Calculations on the orthorhombic GaHg2CsTe4(001) surface in I222, orthorhombic (14.1 Å thick film) with HSEsol yield an ionization potential of 5.81 eV.
Calculations on the (110) surface of Rb3TaSe2Po2 in Fmm2 (12.7 Å film) with PBEsol yield an ionization potential of 4.83 eV.
With LDA, we obtain for the (110) surface of PbBrI in Pnma (10.0 Å film) an ionization potential of 6.25 eV.
Calculations on a (110) slab of tetragonal lithium aluminum selenide (LiAlSe2) in I-42d, tetragonal (10.3 Å thick film) with PBEsol yield an ionization potential of 6.13 eV.